Calculated properties

* alpha-aluminium oxide, complex of a Cu interstitial and a C substitutional on O (Cu_i–C_O), q = 0, S = 1/2, approximately C1 symmetry: DD-PBE0 on HSE06 geometries net spin on all the Al atoms 0.05 electrons, net spin on all the C atoms 0.32 electrons, net spin on all the Cu atoms 0.43 electrons, net spin on all the O atoms 0.20 electrons
* wurtzite aluminum nitride [P63mc], complex of a Li substitutional on Al and a C substitutional on N (Li_Al–C_N), charge state 0, total spin 1/2, point group approx. Cs: r²SCAN on HSE06 geometries (remark: this charge is never the stable one) net spin on all the Al atoms 0.14 electrons, net spin on all the C atoms 0.58 electrons, net spin on all the Li atoms 0.00 electrons, net spin on all the N atoms 0.27 electrons